| crystal | symmetry | system | functional | remark | result | measured |
|---|---|---|---|---|---|---|
| Ca3SnTe4 | P4/mmm, tetragonal | - | r2SCAN+rVV10 | without LO-TO splitting | highest Γ-point phonon frequency 178 1/cm | - |
| ZnO2 | Pa-3 | at 300 K | r²SCAN | - | frequency ω at which the normalized cumulative κ_L reaches 50% 75 1/cm; frequency ω at which the normalized cumulative κ_L reaches 90% 213 1/cm | - |
| Ru2Si3 | Pbcn | - | r²SCAN | without LO-TO splitting | highest Γ-point phonon frequency 513 1/cm | - |
| Be2TeSe | I-42d, tetragonal | p-type transport | HSE06 + SOC | - | Seebeck coefficient at 300 K and a carrier concentration of 1e+18 cm⁻³ 451 uV/K; Seebeck coefficient at 300 K and a carrier concentration of 1e+19 cm⁻³ 264 uV/K; Seebeck coefficient at 300 K and a carrier concentration of 1e+20 cm⁻³ 115 uV/K; Seebeck coefficient at 300 K and a carrier concentration of 1e+21 cm⁻³ 36 uV/K | - |
| Lu2WO6 | P2/c, monoclinic | - | r²SCAN | - | peak center of the strongest Raman line 840 1/cm; Raman peak area percent (strongest line) 43; Raman scattering efficiency of the most intense mode 470 ×10⁻⁹ per cm per sr; total Raman efficiency S_tot 1100 ×10⁻⁹ per cm per sr; average electronic contribution to the dielectric constant 4.66 | - |
| rubidium magnesium triiodide (RbMgI3) | Pnma, orthorhombic | - | r2SCAN+rVV10 | - | square root of the a-axis mean-square displacement of I at 298 K 0.146 Å; b-axis RMS displacement of I at 298 K 0.140 Å; u_rms,∥c(I, 298 K) 0.141 Å | - |
| Ca4ZnO5 | I4, tetragonal | - | r²SCAN | - | mean vibrational wavenumber of the Ca sublattice 246 1/cm; mean vibrational wavenumber of the Zn sublattice 126 1/cm; mean vibrational wavenumber of the O sublattice 351 1/cm | - |
| Ba2CaC6O6N6 | R-3, rhombohedral | temp. 600 K | r²SCAN | - | frequency ω at which the normalized cumulative κ_L reaches 50% 48 1/cm; frequency ω at which the normalized cumulative κ_L reaches 90% 148 1/cm | - |
| potassium tetracyanidocuprate(I) (K3Cu(CN)4) | R3c, rhombohedral | - | HSE06 | - | ε_inf 2.40; refractive index (RI) 1.55; linear birefringence 0.007; sub-bandgap reflectance 0.046; electronic polarisability 17.3 Å³ per formula unit | refractive index 1.5215 (at 589 nm, 298 K) |
| SrPd2F8 | C2/m, monoclinic | - | r2SCAN and HSE06 | - | strongest infrared line wavenumber 574 1/cm; intensity of the strongest infrared line 865 km/mol; summed IR intensity ΣI_IR 2801 km/mol; highest infrared-active longitudinal optical mode frequency 658 1/cm | - |
| LiYb2Cl5 | C2/c, monoclinic | - | r²SCAN | without LO-TO splitting | highest Γ-point phonon frequency 323 1/cm | - |
| BeCdGe2P4 | I-4, tetragonal | temp. 600 K | r²SCAN | - | lattice contribution to the thermal conductivity parallel to a 9.7 W/(m·K); lattice thermal conductivity along [010] 9.7 W/(m·K); c-axis phonon thermal conductivity k_ph 7.9 W/(m·K) | - |
| Ba2BiScO5 | Cmc21, orthorhombic | conduction electrons | r2SCAN + SOC | - | Seebeck coefficient at 600 K and a carrier concentration of 1e+18 cm⁻³ -679 uV/K; Seebeck coefficient at 600 K and a carrier concentration of 1e+19 cm⁻³ -481 uV/K; Seebeck coefficient at 600 K and a carrier concentration of 1e+20 cm⁻³ -284 uV/K; Seebeck coefficient at 600 K and a carrier concentration of 1e+21 cm⁻³ -99 uV/K | - |
| Pb2CrO5 | C2/m | - | HSE06 | - | ε_inf 4.62; refractive index (RI) 2.15; linear birefringence 0.145; sub-bandgap reflectance 0.133; electronic polarisability 17.0 Å³ per formula unit | refractive index 2.34 (phoenicochroite, single crystal, at 589 nm, least principal value) |
| Ba4ZrTi3O12 | I4mm, tetragonal | - | r²SCAN | - | B_0 147 GPa | - |
| Zr3GeO8 | I-42m, tetragonal | - | r²SCAN | - | Fröhlich coupling constant α for electrons 2.84; E_b (electron polaron) 215 meV; electron-polaron mass m_pol 2.7 mₑ; hole Fröhlich coupling constant 3.54; E_b (hole polaron) 271 meV; hole effective mass including the polaron correction 5.2 mₑ | - |